optPBE-vdW gives Sc_Hf in V₂TaHfGe₂ (P4mm, no. 99) (1/4 substitution) a substitutional energy of -0.18 eV.